compound  space group  case  theory  remark  result
gas-phase dissociative electron attachment e⁻ + GaH(OMe) → GaH⁻ + OCH3  -  -  r²SCAN-D4//ωB97X-D3(BJ)  not checked against measurements  thermodynamic threshold energy at 0 K 2.10 eV
glassy InGaZnO4  -  Ga atom (bonded to 4 O; to 5 O without the defect; 2.60 Å from the defect) at an O vacancy holding one H (charge -1; as H on metal; the missing O was bonded to 1 In and 2 Ga; nearest metals Ga at 1.5 Å, Zn at 1.6 Å, Zn at 2.3 Å, Ga at 2.5 Å and Ga at 3.0 Å)  LAK on r²SCAN geometries  such values missed their lab check; a learned potential made the glass; metals trap two of the electrons, and in HSE06 such forms are almost never as stable as charge +1  ⁷¹Ga quadrupole coupling C_Q (eQV_zz/h) 29.2 MHz
polar orthorhombic (Pca21) Hf0.5Zr0.5O2 with Sc on 6.25% of the cation sites and compensating vacancies on 1.56% of the O sites  -  (111) film at -2% biaxial strain, one quasi-random Hf15Zr15Sc2O63 cell  r²SCAN+rVV10  -  mass density 8.149 g/cm3; effective polar phonon wavenumber 322 cm-1
the reaction Co(CH2CHCH2)(CO)2* → Co(CO)2* + CH2CHCH2* on Al/Co-terminated CoAl(110)  -  -  optB88-vdW//rev-vdW-DF2  this method puts whole depositions too far uphill  reaction energy for separately adsorbed reactants and products -0.13 eV
4H-SiC  P63mc  vacancy of C next to a vacancy of Si, 4H polytype, charge -1, spin 1/2, on the quasi-cubic site of C and the quasi-cubic site of Si, about Cs symmetry, nucleus: C with 3 Si at 1.82 to 1.84 Å, with the most spin  DD-PBE0 on HSE06 geometries  -  ¹³C isotropic hyperfine parameter a_iso 103 MHz; ¹³C anisotropic hyperfine parameter b (A∥ = a + 2b) 51.0 MHz; spin density integrated over the atom's Voronoi cell 0.582 electrons
wurtzite-structure Al0.75Sc0.25N with 6.25% cation-site occupancy by silicon and 2.08% charge-compensating metal-site vacancies  -  film orientation (0001), -3% biaxial strain, Al32Sc12Si3N48 simulation cell, one quasi-random structure  r²SCAN+rVV10  the same calculation in HSE06 missed its lab check  computed bandgap (counting any defect levels) 3.05 eV
acetone adsorbed on bare NiAl(110)  -  undissociated, 1.08 molecules/nm²  vdW-DF2  the same calculation in r2SCAN+rVV10 missed its lab check  adsorption energy (negative if bound) -0.40 eV
non-crystalline In–Ga–Zn oxide with [In]:[Ga]:[Zn] = 4:2:3  -  O atom (bonded to 4 In at 2.14 to 2.28 Å), defect-free quenched configuration #4  HSE06 on r²SCAN geometries  such values missed their lab check; a learned potential made the glass  ¹⁷O quadrupole coupling constant (C_Q) 2.28 MHz
amorphous Ta2O5 with 4.7 OH/nm²  -  bis(acetylacetonato)dicarbonylruthenium adsorbed, supercell area of 1.27 nm²  HSE06-D3(BJ)//r²SCAN+rVV10  not checked against measurements; crowded by its periodic images; one patch of a glass that a learned potential made; the slab has a lower form  molecular E_ads, negative for exothermic adsorption -1.90 eV
gas-phase reaction SiCl3OCH(CH2N(CH3)2)(CH3) → CH3CHCHN(CH3)CH3 + SiCl3OH  -  -  RPBE//PBE0-D3(BJ)  not checked against measurements  reaction enthalpy at 298 K -17.9 kJ mol⁻¹
silanol-terminated alpha-quartz SiO2(0001) (9.7 OH nm⁻², all geminal)  -  ordered monolayer of the aminosilane C16H34F3NSi (O-H* + R-SiMe2(NMe2) → O-SiMe2R* + HNMe2, R = 12,12,12-trifluorododecyl), molecular coverage 3.25 nm⁻², 2 per periodic cell  optB88-vdW on rev-vdW-DF2 geometries  this kind of calculation missed its lab check; such changes were mostly too negative  coating-induced vacuum level shift without band bending 0.27 eV
gas-phase oxygen atom transfer (OAT) reaction of Ni(PF3)3 with N2O forming NiO(PF3)3 and N2  -  -  ωB97X-D3(BJ)  -  q(Ni) (Hirshfeld, reactant 1) -0.19 e; length of the reacting N–O bond in the second reactant 1.18 Å; MBO(N–O) for the reacting bond in the second reactant 1.74; Hirshfeld charge of the reacting N atom in the second reactant 0.22 e
In adatom on free-standing 1L 1H-TaS2 with one V_Ta point defect  -  -  rev-vdW-DF2  not checked against measurements; a trap on the path costs more to leave; the highest hop lies on one face, not in the crossing  activation energy for penetration of the sheet from the site where it lands 0.14 eV
Hf0.5Zr0.5O2:Ge (6.25 cat%) in the monoclinic P21/c phase  -  polar-phase (001) in-plane lattice, ε∥ = -2%, this phase in its lowest-energy epitaxial orientation, single quasirandom Hf15Zr15Ge2O64 supercell  DFT (LDA)  not checked against measurements  average clamped static dielectric constant 17.9; static κ normal to the film at fixed strain, long axis out-of-plane, 2-fold axis in-plane 15.2; ⟨ε∞⟩ 5.16; smallest principal component of the clamped static dielectric tensor 15.0; intermediate principal component of the static permittivity tensor (clamped) 18.9; highest principal static k value at fixed strain 19.9
CF3COOH/hydroxylated m-HfO2(-111), OH density 2.3 nm⁻² terminal and 2.3 nm⁻² bridging  -  undissociated, 0.76 molecules/nm²  r²SCAN+rVV10  at best metastable, as a reacted form is lower in r2SCAN+rVV10; a bond of the surface opens  deformation energy of the surface 1.48 eV; E_def(adsorbate) 2.08 eV; interaction energy between the distorted adsorbate and distorted surface -5.48 eV; non-local dispersion part of the adsorption energy -0.44 eV
amorphous Ga-Zn oxide (Ga:Zn = 5:1)  -  Ga atom (bonded to 5 O; 3.51 Å from the defect) at an O vacancy holding one H (charge +1; as H on metal; the missing O was bonded to 3 Ga; nearest metals Ga at 1.8 Å, Ga at 2.2 Å, Ga at 2.4 Å, Ga at 3.3 Å and Ga at 3.5 Å)  DFT (r2SCAN)  not checked against measurements; a learned potential made the glass; without the cell's charged background, about 0.2 eV higher per unit of positive charge; with the core hole its sign may differ  Ga 1s BE shift (initial state only) vs. mean Ga BE of the defect-free film 0.28 eV; Ga 1s BE shift (initial state only, same atom, defective minus pristine) 0.17 eV
gas-phase abstraction Ru(cymene)(tmm) + CH3 → Ru(cyclo[C(C(CH3)2)CHCHC(CH3)CHCH])(tmm) + CH4  -  cymene: p-cymene, tmm: trimethylenemethane  ωB97M-V//ωB97X-D3(BJ)  this method missed its lab check on transition metals' reaction enthalpies  enthalpy of reaction at 298 K -69.6 kJ mol⁻¹; free enthalpy of reaction ΔrG at 100 °C and 1 bar -68.1 kJ mol⁻¹; free enthalpy of reaction ΔrG at 200 °C and 1 bar -67.4 kJ mol⁻¹; free enthalpy of reaction ΔrG at 300 °C and 1 bar -66.5 kJ mol⁻¹; free enthalpy of reaction ΔrG at 400 °C and 1 bar -65.6 kJ mol⁻¹
amorphous-phase Al2O3, θ(F) = 7.2 nm⁻²  -  ligand transfer F* + Si(CH3)4 → CH3* + SiF(CH3)3, which hands CH3 to a top Al atom (originally bonded to 2 O and 2 F), cell area 1.11 nm²  rev-vdW-DF2//r²SCAN+rVV10  r2SCAN+rVV10 missed its lab check on barriers; a higher saddle may lie on the way; one patch of a glass that a learned potential made; the surface is metastable, as it has a lower form  Ea from the adsorbed state 1.31 eV; energy of the transition state relative to the isolated reactants 0.90 eV; Ea,rev (from the adsorbed products) 0.98 eV; overall barrier including desorption (largest rise from any state to a later one) 1.31 eV
rutile TiO2 with 1 Sn for Ti in 8 formula units  -  (101) film clamped to the lattice of MoO2, space group P1, the ideal rutile cell's axes, single domain at 0 K and fixed strain  DFT (PBEsol)  the same calculation in r2SCAN+rVV10 missed its lab check; for one orientation of the dopants; the cell is polar, so this may be a frozen ferroelectric's response; r2SCAN+rVV10 missed a lab check of how strain shifts anatase's soft mode; undoped rutile TiO2 comes out much too soft  out-of-plane induced polarization at 1 MV/cm (softer sense) 11.34 μC/cm²; volumetric energy storage density (ESD) at 1 MV/cm across the film thickness in the softer bias polarity 5.69 J/cm³
glassy In2O3  -  O atom (bonded to 4 In; 2.83 Å from the defect) at an O vacancy holding one H (charge +1; as H on metal; the missing O was bonded to 3 In; nearest metals In at 2.1 Å, In at 2.3 Å, In at 3.1 Å, In at 3.7 Å and In at 3.9 Å)  HSE06 on r²SCAN geometries  such values missed their lab check; a learned potential made the glass; includes a lasting rearrangement of the glass  ¹⁷O quadrupole coupling constant (C_Q) -2.17 MHz
W(110) at a terrace loading of 0.9 F/nm²  -  etch step *WF2 + *F → WF3(g) (the W is an adatom, and takes F from the terrace), cell area 1.13 nm²  r²SCAN+rVV10  -  zero-point correction to the activation barrier 0.00 eV
rock salt lutetium monobismuthide  -  r2SCAN lattice parameters and atomic positions  r²SCAN + SOC  without dispersion, so weakly bound layers or chains may lie too far apart  product of bulk resistivity and electron mean free path, ρ₀λ, for constant mean free path 56.8 ×10⁻¹⁶ Ω m²
the reaction Ir(acac)(CO)2* → Ir(CH3C(O)CC(CH3)O)(CO)2* + H* on Ir(111) precovered with 7.4 Si per nm²  -  1.61 nm² cell, acac: acetylacetonate  harmonic transition-state theory on r²SCAN+rVV10//rev-vdW-DF2  the same calculation in rev-vdW-DF2 missed its lab check on clean surfaces' barriers; may be too fast, as any rise to the separated fragments isn't counted  lg(k_fwd/s⁻¹) at 200 °C 1.4; lg(k_fwd/s⁻¹) at 300 °C 3.6; lg(k_fwd/s⁻¹) at 400 °C 5.2; log10 of the reactive uptake coefficient per gas-surface collision at T = 300 °C 0.0
the aqueous cleavage of the Si-Si bond of SiH2F-SiH3 (a cluster model of silicon) by HF  -  3 further explicit waters, etchant at 1 mol/L, associative path  B3LYP-D4/C-PCM  this method missed its lab check  Gibbs energy change at 25 °C on going from the structure at the foot of the ωB97M-V barrier to the one at its top 105.2 kJ mol⁻¹
EtCOOH adsorbed on hydroxylated monoclinic ZrO2(-111), with 4.5 bridging OH per nm²  -  undissociated, 0.75 molecules/nm²  ωB97M-V//r²SCAN+rVV10  not checked against measurements; at best metastable, as a reacted form is lower in r2SCAN+rVV10; a bond of the surface opens  adsorption energy (negative if bound) -1.50 eV
dissociation of adsorbed CN into C* and N* on Ru(0001)  -  -  optB88-vdW//rev-vdW-DF2  not checked against measurements  reaction energy for separately adsorbed reactants and products -0.90 eV
NH2/NH3-terminated AlN(0001) (3:1, one adsorbate on each top Al atom)  -  surface N atom (bonded to H and Al, and to C of the adsorbate; accepting 2 H bonds from N, donating an H bond to N; level with the adsorbate-free surface's top heavy atom) beside reacted CF2 (turned into CHF2 (with H from the slab, on N)), areal coverage of 1.00 per square nanometer  HSE06 ΔSCF on r²SCAN+rVV10 geometries  its lab check passed, but had no case like this; the slab has an unscreened polarization field; the slab's own field lowers the top's lines by roughly 0.55 eV against the substrate's; other products may be lower  N 1s BE (vs. E_vac of the adsorbate-free surface, one-point calibration to experiment) 402.12 eV; nitrogen 1s core-electron binding energy shift (ΔCEBE) from the same level in the substrate 1.36 eV
first saddle point on the reaction path for Zr–O bond rupture by HCl in water-solvated Zr(OH)2F-OZr(OH)3 (cluster model for ZrO2)  -  3 further explicit waters, etchant at 1 mol/L, its parts already together, a path on which the metal first binds the new group; at this point: Zr-Cl forms  B3LYP-D4/C-PCM  -  Zr–O_LG distance (LG: leaving group) 2.133 Å; magnitude of the imaginary wavenumber 77 cm-1; r(Zr–Cl, forming) 3.330 Å; ∠(incoming group···central atom–leaving group) 70 °
a free-standing (100) film of 6 cation layers cut from non-polar orthorhombic (Pbcn) Hf0.5Zr0.5O2  -  indexed on a 4.9 × 5.7 × 5.2 Å cell, Hf and Zr in alternate planes, in-plane lattice relaxed, with areas as cut, bare  LDA on r²SCAN+rVV10 geometries  not checked against measurements  specific surface energy (mean of both faces) 2.04 J/m²; relative energy ΔE referenced to monoclinic P21/c bulk 822.7 meV per cation; energy of the parent bulk crystal relative to the bulk monoclinic (P21/c) phase 194.4 meV per cation; size of the vacuum-level shift from one face to the other 0.00 eV
YAu3  Pmmn  r2SCAN structure, axes a < c < b  LAK  -  specific Sharvin conductance, (001) plane 0.366 ×10¹⁵ S/m²; specific Sharvin conductance, (100) plane 0.411 ×10¹⁵ S/m²; specific Sharvin conductance, (010) plane 0.454 ×10¹⁵ S/m²; specific Sharvin conductance, (110) plane 0.430 ×10¹⁵ S/m²; specific Sharvin conductance, (101) plane 0.412 ×10¹⁵ S/m²; specific Sharvin conductance, (011) plane 0.422 ×10¹⁵ S/m²
an isolated pair of neutral Ca and Tl atoms  -  lowest electronic state found, relative to the separate atoms  scalar-relativistic CCSD(T)  not checked against measurements  two-body interaction energy at 0.4 Å separation 4297.1 eV; two-body interaction energy at 0.45 Å separation 3044.8 eV; two-body interaction energy at 0.5 Å separation 2221.2 eV; two-body interaction energy at 0.6 Å separation 1262.3 eV; two-body interaction energy at 0.7 Å separation 739.6 eV; two-body interaction energy at 0.8 Å separation 446.9 eV
shorted capacitor of monoclinic (P21/c) HfO2 (001) between Ti-ended TiN(111) electrodes  -  8 cation planes thick, clamped to the polar phase's lattice, twofold axis a along the polar phase's long axis, rock-salt TiN strained to fit the film, abrupt single-domain model, at the wider of its two interfaces  r²SCAN+rVV10  not checked against measurements; the film reconstructed here  surface density of contacts between the film's O and the electrode's Ti 22.9 per nm²; shortest contact distance between film O and electrode Ti atoms 2.01 Å; average O(film)–Ti(electrode) bond length 2.16 Å; surface density of contacts between the film's Hf and the electrode's Ti 25.5 per nm²; shortest contact distance between film Hf and electrode Ti atoms 2.86 Å; average Hf(film)–Ti(electrode) bond length 3.31 Å